DFT results

We ran r2SCAN+D3(BJ) on P₂SSe₂ (No. 166) and found that its E_form is 0.04 eV/atom.
When TeO3 (R-3c) is measured, the formation enthalpy is -352 kJ/mol. When tellurium(VI) oxide (No. 182) is calculated with r2SCAN (remark: doubtful: two programs disagree under PBEsol), the E_form is -0.93 eV/atom.
When PdIrGeSi (No. 65) is calculated with r2SCAN, the E_form is -0.21 eV/atom.
We ran HSE06 on LaYCu₂O₆ (No. 155) and found that its E_form is -1.87 eV/atom.
We ran LDA on VHfS3Se (P3m1) (remark: doubtful: it includes the strain energy of another functional's geometry) and found that its E_form is -1.29 eV/atom.
We ran r2SCAN+rVV10 on TaWIr₁₀ (No. 12) and found that its E_form is -0.35 eV/atom.
We ran rVV10 on Ga₄Te₅Se (No. 8) and found that its E_form is -0.22 eV/atom.
We ran PBEsol on BaCaLaNbO₆ (No. 8) and found that its E_form is -3.07 eV/atom.
We ran HSE06 on HgZn₂CdTe₄ (No. 6) and found that its E_form is -0.52 eV/atom.
When Hf₂GaSi₃ (No. 166) is calculated with PET-OMAD-S (machine-learned potential), the E_form is -0.28 eV/atom.
When Nb7Au (P4/mmm) is calculated with PET-OMAD-S (machine-learned potential), the E_form is -0.06 eV/atom.
When ZrIrCoAl (No. 216) is calculated with PBEsol, the E_form is -0.72 eV/atom.